With DFT-LDA, we obtain for Al<sub>2</sub>CuCo (1 0 0) [Pmn2<sub>1</sub>, No. 31] (8.3 Å slab) (remark: doubtful: it includes the strain energy of another functional's geometry) a surface energy γ of 1.9 J/m^2.